First-principles data

We ran r²SCAN+U on Bi2CoGaO6 (Cm) and found that its electron mass (at 6° from the normal to the ab plane) is 1.2 m_e, its electron mass (along b) is 1.4 m_e and its electron mass (at 6° from a) is 2.3 m_e.